BaPt2Sb2 (P4/nmm): theory against experiment

Band gap. Calculations give 0.00 eV with r2SCAN meta-GGA, 0.00 eV with HSE06 hybrid DFT and 0.00 eV with r2SCAN+rVV10. In the lab it is 0 eV (CaBe2Ge2 type, a metal, no gap).